CsWCl6 (space group C2/c, No. 15) | r2SCAN+U+rVV10 | √⟨u_a²⟩ of Cs at 298 K 0.157 Å | root-mean-square displacement of cesium atoms along b at 298 K 0.175 Å | 298 K rms displacement ⟨u_c²⟩^(1/2) of cesium atoms 0.165 Å | √⟨u_a²⟩ of W at 298 K 0.129 Å | root-mean-square displacement of tungsten atoms along b at 298 K 0.134 Å | 298 K rms displacement ⟨u_c²⟩^(1/2) of tungsten atoms 0.127 Å
SnWF5 (space group C2/c, No. 15) | r2SCAN+U (remark: has imaginary modes) | wavenumber of the most imaginary phonon mode -76 1/cm | frequency of the highest phonon mode 575 1/cm
Mo2Co21B6 (space group Fm-3m) | r2SCAN | Mo RMS displacement per axis at 0 K 0.033 Å | Co RMS displacement per axis at 0 K 0.037 Å | B RMS displacement per axis at 0 K 0.057 Å
BaMg5Si3 (space group Cmcm), electrons | r2SCAN+SOC (remark: The undoped crystal's own electrons and holes change the coefficient by 10 μV/K or more up to 10¹⁹ per cm³ at 300 K, up to 10²⁰ at 600 K and up to 10²⁰ at 900 K, and the second set's often at heavier doping and lower temperature too. Those values, of which some even have their sign reversed, hang on the overlap, and on giving electrons and holes the same relaxation time. r2SCAN can close a real gap. HSE06 gives these bands a gap of 0.07 eV) | thermopower at 900 K for a doping level of 1e+18 cm⁻³ -9 μV K⁻¹ | thermopower at 900 K for a doping level of 1e+19 cm⁻³ -16 μV K⁻¹ | thermopower at 900 K for a doping level of 1e+20 cm⁻³ -75 μV K⁻¹ | thermopower at 900 K for a doping level of 1e+21 cm⁻³ -82 μV K⁻¹
Ba3Ga2N4 (space group Pnna, No. 52), hole-type charge carriers | r2SCAN+SOC | thermopower at room temperature for a doping level of 1e+18 cm⁻³ 676 μV K⁻¹ | thermopower at room temperature for a doping level of 1e+19 cm⁻³ 478 μV K⁻¹ | thermopower at room temperature for a doping level of 1e+20 cm⁻³ 282 μV K⁻¹ | thermopower at room temperature for a doping level of 1e+21 cm⁻³ 105 μV K⁻¹
CrPTe (space group P2_13, No. 198) | r2SCAN and PBEsol+U | C11 182 GPa | C12 34.7 GPa | C44 54.2 GPa
Ca3InP3 (space group Pnma, No. 62), for T = 300 K | r2SCAN | median group velocity of heat-carrying phonons along the direction of lowest thermal conductivity 1.8 km/s | median lifetime of the phonons responsible for heat conduction along the hardest heat-flow direction 13 ps
BaAu2GeSe3S (space group P1), at 300 K | r2SCAN+rVV10 | frequency below which phonons contribute 50% of κ_L in 100 nm grains 27 1/cm | frequency below which phonons contribute 90% of κ_L in 100 nm grains 69 1/cm
C14H8Ag2N8 (space group P-1) | r2SCAN+rVV10 | calculated smallest direct gap 1.95 eV
La3Sn7 (space group Cmmm, No. 65) | PBEsol+SOC | ħω_max 20 meV
CaLaNS (space group R3m), electrons | HSE06+SOC | thermopower at room temperature for a doping level of 1e+18 cm⁻³ -552 μV K⁻¹ | thermopower at room temperature for a doping level of 1e+19 cm⁻³ -355 μV K⁻¹ | thermopower at room temperature for a doping level of 1e+20 cm⁻³ -170 μV K⁻¹ | thermopower at room temperature for a doping level of 1e+21 cm⁻³ -46 μV K⁻¹
Zr3AlN (space group Cmcm, No. 63) | r2SCAN | Drude plasma energy 3.7 eV | rms electron speed at E_F 0.42 ×10⁶ m/s | N_↑(E_F) + N_↓(E_F) 0.53 per eV per atom | λ 0.37 | λ_tr 0.41 | median phonon energy weighted by α_tr²F(ω)/ω 21 meV
monazite-type SrSeO4 | r2SCAN | √⟨u_a²⟩ of Sr at 298 K 0.098 Å | root-mean-square displacement of strontium atoms along b at 298 K 0.092 Å | 298 K rms displacement ⟨u_c²⟩^(1/2) of strontium atoms 0.092 Å | √⟨u_a²⟩ of Se at 298 K 0.083 Å | root-mean-square displacement of selenium atoms along b at 298 K 0.083 Å | 298 K rms displacement ⟨u_c²⟩^(1/2) of selenium atoms 0.083 Å
CoGaTeO6 (space group P4_2nm, No. 102) | r2SCAN+U | formation energy -1.47 eV atom⁻¹
SrBiSbO6 (space group P-31c, No. 163), for T = 600 K | r2SCAN | 50% quantile of the κ_L-weighted phonon frequency distribution 57 1/cm | 90% quantile of the κ_L-weighted phonon frequency distribution 146 1/cm
PtS2 (space group R-3m) | r2SCAN+rVV10 | E_coh with spin-orbit coupling 4.34 eV atom⁻¹ [experiment: PtS2 (P-3m1): cohesive energy = 4.25 eV per atom (heats of formation)]
Mg2Sc3CrS8 (space group R-3m, No. 166), for T = 600 K | r2SCAN | 50% quantile of the κ_L-weighted phonon frequency distribution 54 1/cm | 90% quantile of the κ_L-weighted phonon frequency distribution 146 1/cm
W3Mo (space group Immm, No. 71) | r2SCAN | plasma frequency along the a axis 7.5 eV | ħω_p,b 7.5 eV | c-axis plasma frequency 7.6 eV
Sm2SCl4 (space group C2/c, No. 15), electron carriers | HSE06 | thermopower at 900 K for a doping level of 1e+18 cm⁻³ -780 μV K⁻¹ | thermopower at 900 K for a doping level of 1e+19 cm⁻³ -582 μV K⁻¹ | thermopower at 900 K for a doping level of 1e+20 cm⁻³ -384 μV K⁻¹ | thermopower at 900 K for a doping level of 1e+21 cm⁻³ -185 μV K⁻¹
Au (space group Fm-3m, No. 225) | PBEsol+SOC | (1/ρ)(dρ/dT) at room temperature 0.34 % per K | electrical resistivity at 77 K 0.62 micro-ohm cm | electrical resistivity ρ at room temperature of a 8 nm wire oriented along the most favourable of the three axes 15 micro-ohm cm | 300 K current-weighted mean free path of conduction electrons 30 nm | Drude lifetime τ_D at room temperature 23 fs | electronic thermal conductivity from the Wiedemann–Franz law at room temperature 260 W m⁻¹ K⁻¹
Ba3Sc2F12 (space group P4/mbm, No. 127) | r2SCAN | dominant Raman mode frequency 478 1/cm | area fraction of the most intense Raman line in per cent 23 | Raman efficiency of the strongest peak 15 ×10⁻⁹ per cm per sr | Raman efficiency (total) 65 ×10⁻⁹ per cm per sr | average electronic dielectric constant 2.47
NbNiAs2 (space group Pnma, No. 62) | r2SCAN | phonon energy at which the cumulative resistivity at 77 K reaches 50% of its total 16 meV
Ba4As2S (space group I-42d, No. 122), hole-type charge carriers | HSE06+SOC | thermopower at 900 K for a doping level of 1e+18 cm⁻³ 699 μV K⁻¹ | thermopower at 900 K for a doping level of 1e+19 cm⁻³ 501 μV K⁻¹ | thermopower at 900 K for a doping level of 1e+20 cm⁻³ 304 μV K⁻¹ | thermopower at 900 K for a doping level of 1e+21 cm⁻³ 114 μV K⁻¹
Ca2HfSnO6 (space group P2_1/c, No. 14), electron carriers | r2SCAN+SOC | thermopower at 600 K for a doping level of 1e+18 cm⁻³ -619 μV K⁻¹ | thermopower at 600 K for a doping level of 1e+19 cm⁻³ -422 μV K⁻¹ | thermopower at 600 K for a doping level of 1e+20 cm⁻³ -238 μV K⁻¹ | thermopower at 600 K for a doping level of 1e+21 cm⁻³ -94 μV K⁻¹
C14 Laves phase NbCo2 | r2SCAN (remark: without LO-TO splitting) | ω_max(Γ) 336 1/cm
BiScO3 (space group C2/m, No. 12) | r2SCAN | formation energy -2.53 eV atom⁻¹
Zn3In2F8 (space group C2/m, No. 12), hole-type charge carriers | r2SCAN+SOC | thermopower at 600 K for a doping level of 1e+18 cm⁻³ 683 μV K⁻¹ | thermopower at 600 K for a doping level of 1e+19 cm⁻³ 485 μV K⁻¹ | thermopower at 600 K for a doping level of 1e+20 cm⁻³ 288 μV K⁻¹ | thermopower at 600 K for a doping level of 1e+21 cm⁻³ 106 μV K⁻¹
VOF (space group P2_1, No. 4) | r2SCAN+U and HSE06 | strongest infrared line wavenumber 451 1/cm | integrated intensity of the strongest infrared absorption band 877 km/mol | summed IR intensity ΣI_IR 2488 km/mol | highest polar longitudinal optical phonon frequency 783 1/cm
Pb5Zr4TiO15 (space group Cm, No. 8) | r2SCAN | distance to the convex hull 34 meV/atom | cohesive energy per atom 6.04 eV atom⁻¹ | ρ_calc 7.80 g/cm^3 | heat of formation with spin-orbit effects included -2.609 eV atom⁻¹
HfSe2 (space group R-3m, No. 166) | r2SCAN+SOC (remark: The undoped crystal's own electrons and holes change the coefficient by 10 μV/K or more up to 10¹⁸ per cm³ at 600 K and up to 10¹⁹ at 900 K, and the second set's often at heavier doping and lower temperature too. Those values hang on the gap, and on giving electrons and holes the same relaxation time. r2SCAN usually makes a gap too narrow. HSE06 gives these bands a gap of 0.83 eV) | intrinsic σ/τ along the a axis at room temperature 0.00014 ×10¹⁸ per Ω m s | intrinsic σ/τ along the a axis at 600 K 0.066 ×10¹⁸ per Ω m s | intrinsic σ/τ along the a axis at 900 K 0.67 ×10¹⁸ per Ω m s | intrinsic c-axis conductivity normalised by the relaxation time τ at room temperature 2.8e-05 ×10¹⁸ per Ω m s | intrinsic c-axis conductivity normalised by the relaxation time τ at 600 K 0.016 ×10¹⁸ per Ω m s | intrinsic c-axis conductivity normalised by the relaxation time τ at 900 K 0.19 ×10¹⁸ per Ω m s
MgCdSeS (space group P3m1, No. 156), hole-type charge carriers | r2SCAN+SOC | thermopower at 600 K for a doping level of 1e+18 cm⁻³ 593 μV K⁻¹ | thermopower at 600 K for a doping level of 1e+19 cm⁻³ 396 μV K⁻¹ | thermopower at 600 K for a doping level of 1e+20 cm⁻³ 211 μV K⁻¹ | thermopower at 600 K for a doping level of 1e+21 cm⁻³ 91 μV K⁻¹
AgRhS2 (space group P21/m), holes | r2SCAN+SOC (remark: The undoped crystal's own electrons and holes change the coefficient by 10 μV/K or more up to 10¹⁸ per cm³ at 600 K and up to 10¹⁹ at 900 K, and the second set's often at heavier doping and lower temperature too. Those values, of which some even have their sign reversed, hang on the gap, and on giving electrons and holes the same relaxation time. r2SCAN usually makes a gap too narrow. HSE06 gives these bands a gap of 1.62 eV) | thermopower at room temperature for a doping level of 1e+18 cm⁻³ 691 μV K⁻¹ | thermopower at room temperature for a doping level of 1e+19 cm⁻³ 493 μV K⁻¹ | thermopower at room temperature for a doping level of 1e+20 cm⁻³ 296 μV K⁻¹ | thermopower at room temperature for a doping level of 1e+21 cm⁻³ 115 μV K⁻¹